[HSE06 on r2SCAN geometries] reduced-density amorphous InGaZnO4 (ρ = 5.24 g cm⁻³), O atom (bonded to 2 In and 2 Zn; 3.08 Å from the defect) at an O vacancy (charge 0; the missing O was bonded to 2 In and 1 Ga; nearest metals In at 1.7 Å, In at 1.8 Å, Ga at 2.2 Å, Ga at 2.9 Å and In at 3.4 Å) (remark: such values missed their lab check; a learned potential made the glass): quadrupole coupling C_Q of ¹⁷O = 3.03 MHz